First-principles data

[RPBE//rev-vdW-DF2] surface reaction Zn(C2H5)2* → Zn(C2H5)* + C2H5* on Mo(110) precovered with 2.3 (Cp)/nm², 1.75 nm² of surface per periodic cell (remark: no saddle was found on the path; the clean surface's cell may differ in width): adsorbate-induced change in the proposed pathway's maximum energy with respect to the clean surface (gas reference) = 1.00 eV
[optB88-vdW//rev-vdW-DF2] reaction CoCp(CO)2* → CoCp(CO)* + CO* on Co/Si-terminated CoSi(100) precovered with 20.5 Co per nm², 1.56 nm² of surface per periodic cell (remark: the same calculation in rev-vdW-DF2 missed its lab check on clean surfaces' barriers; no saddle was found on the path; it binds differently on the clean surface): adsorbate-induced change in the proposed pathway's maximum energy with respect to the clean surface (gas reference) = -1.17 eV